amorphous InGaZnO₄ generated with a cooling rate of 3 K/ps, O atom (bonded to 4 In; 3.82 Å from the defect) at interstitial H (charge +1; as a hydroxyl; nearest metals Ga at 2.3 Å, Ga at 2.6 Å, In at 2.8 Å, In at 3.1 Å and In at 3.1 Å) by LAK on r2SCAN geometries (remark: such values missed their lab check; a learned potential made the glass) -> C_Q(¹⁷O) 2.76 MHz